compound, space group, functional, result
CsSi(P2O7)F, P21, r²SCAN, occupation n_5p per Cs atom 6.0; centroid of the occupied Cs 5p PDOS (E_VBM = 0) -5.63 eV; occupation n_3p per Si atom 0.9; centroid of the occupied Si 3p PDOS (E_VBM = 0) -6.90 eV; occupation n_3p per P atom 1.1; centroid of the occupied P 3p PDOS (E_VBM = 0) -5.82 eV
LaNiGa11, C2/m, r²SCAN, occupation n_4s per Ga atom 1.1; band center ε_4s − E_F of occupied Ga states -5.98 eV; occupation n_4p per Ga atom 1.9; band center ε_4p − E_F of occupied Ga states -4.29 eV
(NH4)2TiF6, P-3m1, r2SCAN+rVV10, occupation n_2p per F atom 5.6; centroid of the occupied F 2p PDOS (E_VBM = 0) -1.13 eV
C12H14CuF3O2, P-1, r2SCAN+rVV10, occupation n_3d per Cu atom 9.5; centroid of the occupied Cu 3d PDOS (E_VBM = 0) -1.41 eV; occupation n_1s per H atom 0.7; centroid of the occupied H 1s PDOS (E_VBM = 0) -5.31 eV; occupation n_2p per C atom 2.7; centroid of the occupied C 2p PDOS (E_VBM = 0) -5.06 eV
Tl4HgF4, I4/m, r2SCAN+rVV10, occupation n_2p per F atom 5.6; centroid of the occupied F 2p PDOS (E_VBM = 0) -3.27 eV
HfCu2Zn3, P63/mmc, r²SCAN, occupation n_5d per Hf atom 3.7; band center ε_5d − E_F of occupied Hf states -2.33 eV; occupation n_3d per Cu atom 9.7; band center ε_3d − E_F of occupied Cu states -3.54 eV; occupation n_3d per Zn atom 10; band center ε_3d − E_F of occupied Zn states -7.57 eV
MgTiSn(PO4)3, R3c, r2SCAN+U, occupation n_3d per Ti atom 2.1; centroid of the occupied Ti 3d PDOS (E_VBM = 0) -3.48 eV; occupation n_5s per Sn atom 0.6; centroid of the occupied Sn 5s PDOS (E_VBM = 0) -11.12 eV; occupation n_5p per Sn atom 0.9; centroid of the occupied Sn 5p PDOS (E_VBM = 0) -8.47 eV
CdBeTe2, Pna21, r2SCAN+rVV10, occupation n_4d per Cd atom 10; centroid of the occupied Cd 4d PDOS (E_VBM = 0) -8.44 eV; occupation n_5s per Te atom 1.6; centroid of the occupied Te 5s PDOS (E_VBM = 0) -11.06 eV; occupation n_5p per Te atom 4.6; centroid of the occupied Te 5p PDOS (E_VBM = 0) -2.39 eV
CaY2Ni4Al2, C2/m, r²SCAN, occupation n_4d per Y atom 2.1; band center ε_4d − E_F of occupied Y states -2.11 eV; occupation n_3d per Ni atom 8.9; band center ε_3d − E_F of occupied Ni states -1.89 eV; occupation n_3p per Al atom 2.6; band center ε_3p − E_F of occupied Al states -2.68 eV
Ti2RhCu, I4/mmm, r²SCAN, occupation n_3d per Ti atom 2.9; band center ε_3d − E_F of occupied Ti states -2.19 eV; occupation n_4d per Rh atom 8.3; band center ε_4d − E_F of occupied Rh states -3.62 eV; occupation n_3d per Cu atom 9.6; band center ε_3d − E_F of occupied Cu states -3.53 eV
CrTi2Te6, P-3m1, r2SCAN+rVV10, occupation n_5p per Te atom 4.3; band center ε_5p − E_F of occupied Te states -2.73 eV
SrNi(SO4)2, R-3, r2SCAN+U, occupation n_3d per Ni atom 8.2; centroid of the occupied Ni 3d PDOS (E_VBM = 0) -2.22 eV; occupation n_3p per S atom 1.2; centroid of the occupied S 3p PDOS (E_VBM = 0) -6.32 eV; occupation n_2p per O atom 4.9; centroid of the occupied O 2p PDOS (E_VBM = 0) -3.08 eV